DFT results

formula, case, functional, remark, Si-29 contact hyperfine constant [MHz], b(²⁹Si) (A∥ = a + 2b) [MHz]
4H-SiC, "Hᵢ–Ge_{Si}, 4H polytype, charge 0, spin 1/2, on the quasi-cubic site of Si, about Cs symmetry, nucleus: Si with 4 C at 1.89 to 1.91 Å and 1 H at 1.93 Å, 1.93 Å from the atom with the most spin", DD-PBE0 on HSE06 geometries, this charge is never the stable one; the isotropic part lacks core polarization, -33.7, 0.56
sinoite (Si₂N₂O), "V_{Si}–V_{N}, charge 0, spin 1/2, about C1 symmetry, nucleus: Si with 1 O at 1.63 Å and 3 N at 1.72 to 1.73 Å, 1.72 Å from the atom with the most spin, mean of 2 alike", DD-PBE0 on HSE06 geometries, the isotropic part lacks core polarization, 32.2, -0.65